According to DFT-r2SCAN, MoVSi4 (C2/m, monoclinic) has a DOS near E_F (about ±0.4 eV) of 0.319 states/eV per atom.
At the BLYP level, NiCo2RuSi8 (P4/mmm, tetragonal) ((001) in-plane biaxial strain of +2%) shows a DOS near E_F (about ±0.4 eV) of 0.388 states/eV per atom.
According to DFT-r2SCAN, Zn6Cu2Ag2LuLa (Imm2, orthorhombic) has a DOS near E_F (about ±0.4 eV) of 0.446 states/eV per atom.
At the DFT-HSE06 level, B2 RhAl (Pm-3m) shows a DOS near E_F (about ±0.4 eV) of 0.203 states/eV per atom.
At the r²SCAN+SOC level, GaRu2Hf (Immm, orthorhombic) shows a DOS near E_F (about ±0.4 eV) of 0.847 states/eV per atom.
According to DFT-r2SCAN, Mg5CaGe2O2 (Imm2, orthorhombic) has a DOS near E_F (about ±0.4 eV) of 0.057 states/eV per atom, a largest normal-mode wavenumber at the simulation cell's Brillouin-zone center of 457.5 1/cm and a mixing enthalpy with respect to Imma Ca3GeO and Imma Mg3GeO of 30.00 meV atom⁻¹.
At the DFT-PBEsol level, LaAg2Au2 (Immm) shows a DOS near E_F (about ±0.4 eV) of 0.416 states/eV per atom, a G_H of 16.81 GPa, a Hill Young's modulus E_H of 47.76 GPa, a largest normal-mode wavenumber at the simulation cell's Brillouin-zone center of 199.3 1/cm, a VRH Poisson's ratio of 0.420 and a polycrystalline longitudinal sound velocity of 3.209 km s⁻¹.
At the PBEsol+SOC level, TaFeRu2 (P4/mmm) shows a DOS near E_F (about ±0.4 eV) of 1.083 states/eV per atom, a largest local magnetic moment (spin contribution) of 1.765 Bohr magnetons and a maximum absolute site-resolved orbital moment m_orb of 0.086 Bohr magnetons.
According to DFT-PBEsol, Au9Pt2Li (P-3m1, trigonal) has a DOS near E_F (about ±0.4 eV) of 0.345 states/eV per atom.
At the DFT-HSE06 level, PdCuSr2Ba2O4Se2 (I-4m2, tetragonal) shows a DOS near E_F (about ±0.4 eV) of 0.239 states/eV per atom, a G_H of 36.39 GPa, a Hill Young's modulus E_H of 93.06 GPa, a largest normal-mode wavenumber at the simulation cell's Brillouin-zone center of 545.9 1/cm, a VRH Poisson's ratio of 0.279 and a polycrystalline longitudinal sound velocity of 4.450 km s⁻¹.
According to DFT-r2SCAN, Ag8Zr3Hf (Immm, orthorhombic) (at the lattice parameters of HfZr3Pd8) has a DOS near E_F (about ±0.4 eV) of 0.448 states/eV per atom.
At the r²SCAN+rVV10 level, Hf2MnIr (I4/mmm) shows a DOS near E_F (about ±0.4 eV) of 0.225 states/eV per atom.
At the DFT-PBEsol level, Al3GaN3As (Cm) shows a DOS near E_F (about ±0.4 eV) of 0.051 states/eV per atom and a mixing enthalpy with respect to Cm Ga4N3As and Cm Al4N3As of -33.88 meV atom⁻¹.
At the SCAN level, Ni3PdIn8 (Pm-3m) (remark: doubtful) shows a DOS near E_F (about ±0.4 eV) of 0.385 states/eV per atom.
According to DFT-HSE06, In2B4N3P3 (C222, orthorhombic) has a DOS near E_F (about ±0.4 eV) of 0.068 states/eV per atom.
According to DFT-r2SCAN, Sc3GeC (Pm-3m) has a DOS near E_F (about ±0.4 eV) of 0.434 states/eV per atom and a largest normal-mode wavenumber at the simulation cell's Brillouin-zone center of 579.8 1/cm.